rhombohedral CoF₆Sr [R3̄m, No. 166] (+2.25% axial strain in the [11̄00] direction) was studied in PBEsol, where its magnetic moment equals 0.12 μ_B/atom.

Within r2SCAN+D3(BJ), monoclinic BrI₂Sc [C2/m, No. 12] (pressure: 1.5 GPa) (remark: without LO-TO splitting) is found to have a highest-frequency Γ mode without LO–TO splitting of 273 cm-1.

tetragonal N₃Ru₂Zr [P4/mmm, No. 123] was studied in r2SCAN+rVV10, where its magnetic moment equals 0.30 μ_B/atom.

fluorite-type gold dialuminide ((111) biaxial strain, ε_∥ = -1.5%, ε_⊥ = 0) was studied in EAM (force field), where its E(ε) − E(0) equals 3.008 meV/atom and its average in-plane stress (tensile positive) equals -1.684 GPa.

tetragonal Cd₃Hg₂Se₅ [I4̄m2, No. 119] (-2% axial strain in the [100] direction) was studied in r²SCAN, where its V/N equals 29.0 Å³/atom.

tetragonal Au₄Cr [I4/m, No. 87] was studied in PBEsol (remark: not the ground state), where its lowest q = 0 optical phonon frequency ν_opt (minus sign if imaginary) equals 73.11 cm-1.

CaHe2TiF6 [Fm-3m] (on the lattice of CaHe2ZrF6) was studied in PBEsol, where its ε(0) equals 9.8.

Within PET-OMAD-S (machine-learned potential), orthorhombic As₂GaIn₃Sb₂ [Pmm2, No. 25] is found to have a Hill shear modulus of 22.67 GPa, a VRH-averaged elastic modulus E of 58.70 GPa, a Hill-averaged Poisson ratio of 0.295, a calculated Vickers hardness (empirical relation) of 3.423 GPa, an isotropic aggregate V_P of 3.724 km s⁻¹ and a S-wave velocity of the polycrystalline material of 2.009 km s⁻¹.

Within rVV10, Fr4ZnSb2 [R-3m] (remark: without LO-TO splitting) is found to have a highest-frequency Γ mode without LO–TO splitting of 259 cm-1.

rhombohedral Mg₃O₈Sb₂ [R3̄m, No. 166] was studied in OFR2, where its formation energy per atom equals -1.96 eV atom⁻¹.

Within r2SCAN+rVV10, orthorhombic In₃La₄Pt [Pmm2, No. 25] is found to have a V/N of 30.4 Å³/atom.

In5AlAs3Sb3 [P3m1] was studied in PET-MAD-S 1.6 (machine-learned potential) (remark: without LO-TO splitting), where its highest-frequency Γ mode without LO–TO splitting equals 345 cm-1.

cubic LaLiPtSn [F4̄3m, No. 216] was studied in PET-OMAD-S (machine-learned potential), where its isotropic aggregate V_P equals 3.507 km s⁻¹, its S-wave velocity of the polycrystalline material equals 1.531 km s⁻¹ and its θ_D from the mean sound velocity equals 188.2 K.

orthorhombic Ag₂I₅Rb₃ [Immm, No. 71] was studied in r2SCAN+D3(BJ)-ATM, where its V/N equals 38.8 Å³/atom.

Sc2Co5IrB4 [Cmmm] was studied in HSE03, where its V/N equals 10.5 Å³/atom.

orthorhombic NiRh₄ [Immm, No. 71] was studied in MACE-MPA-0 (machine-learned potential), where its bulk modulus B equals 267 GPa.

trigonal GaIn₂N₃ [P3̄m1, No. 164] (+2% equibiaxial strain in (0001)) was studied in HSE06@PBE, where its computed E_g equals 1.02 eV.

Within LDA, tetragonal AuH₂Ti₂ [I4/mmm, No. 139] is found to have a formation energy per atom of -0.58 eV atom⁻¹.

Within r2SCAN-L, HfTiGa2 [P4/mmm] is found to have a formation energy per atom of -0.42 eV atom⁻¹.

rhombohedral Hg₅Mg₂S₇ [R3m, No. 160] (applied [0001]–[11̄00] shear of +3%) was studied in HSE06, where its computed direct band gap equals 0.990 eV, its E(ε) − E(0) equals 1.155 meV/atom and its shear stress component equals 0.495 GPa.

Within r²SCAN, orthorhombic BaCaMo₄O₈ [Amm2, No. 38] (+1.2% axial strain in the [001] direction) (remark: without LO-TO splitting) is found to have a highest-frequency Γ mode without LO–TO splitting of 610 cm-1.

Within r²SCAN, tetragonal BaCuFP [P4/nmm, No. 129] (remark: without LO-TO splitting) is found to have a highest-frequency Γ mode without LO–TO splitting of 289 cm-1.

tetragonal zinc telluride [I4/m, No. 87] was studied in r²SCAN, where its ε(0) equals 9.5. When ZnTe (phase not stated) is measured, the static permittivity is 10.1 (low frequency).

orthorhombic LaNi₄Zn [Cmmm, No. 65] was studied in PBEsol, where its average DOS within approximately ±0.2 eV of the Fermi level equals 0.659 states/eV per atom, its Hill shear modulus equals 58.82 GPa, its VRH-averaged elastic modulus E equals 154.7 GPa, its Hill-averaged Poisson ratio equals 0.315, its isotropic aggregate V_P equals 5.044 km s⁻¹ and its S-wave velocity of the polycrystalline material equals 2.621 km s⁻¹.